Simulation summary

Ge(100) on an YCuS2(100) substrate, fit 2 was studied in r²SCAN+rVV10 with HSE06 band edges, where its valence-band edge of Ge above that of YCuS2 equals 1.82 eV and its conduction-band edge of Ge above that of YCuS2 equals -0.162 eV.
Dy2O2Te(101) on a WSe2(0001) substrate, fit 2 was studied in r²SCAN+rVV10 with HSE06 band edges (remark: 4f levels left out), where its valence-band edge of Dy2O2Te above that of WSe2 equals 1.16 eV and its conduction-band edge of Dy2O2Te above that of WSe2 equals 1.41 eV.
Within r²SCAN+rVV10 with HSE06 band edges, AlAs(110) on a TaVO5(100) substrate is found to have a valence-band edge of AlAs above that of TaVO5 of 3.10 eV and a conduction-band edge of AlAs above that of TaVO5 of 1.58 eV.
cubic CsPbBr3(110) on a MoSe2(0001) substrate was studied in r²SCAN+rVV10 with HSE06 band edges, where its valence-band edge of CsPbBr3 above that of MoSe2 equals 0.136 eV and its conduction-band edge of CsPbBr3 above that of MoSe2 equals -0.244 eV.
CaMg2Sb2(0001) on an InP(110) substrate was studied in r²SCAN+rVV10 with HSE06 band edges, where its valence-band edge of CaMg2Sb2 above that of InP equals 0.606 eV and its conduction-band edge of CaMg2Sb2 above that of InP equals 0.399 eV.
SrO(100) on a tetragonal BaTiO3(100) substrate was studied in r²SCAN+rVV10 with HSE06 band edges, where its valence-band edge of SrO above that of BaTiO3 equals 0.178 eV and its conduction-band edge of SrO above that of BaTiO3 equals 1.67 eV.
Mg3NF3(100) on a hexagonal MoTe2(0001) substrate was studied in r²SCAN+rVV10 with HSE06 band edges, where its valence-band edge of Mg3NF3 above that of MoTe2 equals -1.20 eV and its conduction-band edge of Mg3NF3 above that of MoTe2 equals 3.07 eV.
Within r²SCAN+rVV10 with HSE06 band edges, BaPdS2(110) on a GaSe(0001) [P63/mmc] substrate is found to have a valence-band edge of BaPdS2 above that of GaSe of 0.940 eV and a conduction-band edge of BaPdS2 above that of GaSe of 0.348 eV.
LiBr(100) on a Tb2O2Te(102) substrate was studied in r²SCAN+rVV10 with HSE06 band edges (remark: 4f levels left out), where its valence-band edge of LiBr above that of Tb2O2Te equals -3.33 eV and its conduction-band edge of LiBr above that of Tb2O2Te equals 1.04 eV.
MgO(100) on a Li3P(0001) substrate was studied in r²SCAN+rVV10 with HSE06 band edges, where its valence-band edge of MgO above that of Li3P equals -2.77 eV and its conduction-band edge of MgO above that of Li3P equals 2.64 eV.
RuAl2(001) on a BaCl2(001) substrate was studied in r²SCAN+rVV10 with HSE06 band edges, where its valence-band edge of RuAl2 above that of BaCl2 equals 3.89 eV and its conduction-band edge of RuAl2 above that of BaCl2 equals -1.77 eV.
cubic CdSe(110) on a ZnCr2O4(110) substrate was studied in r²SCAN+rVV10 with HSE06 band edges, where its valence-band edge of CdSe above that of ZnCr2O4 equals 0.916 eV and its conduction-band edge of CdSe above that of ZnCr2O4 equals -1.95 eV.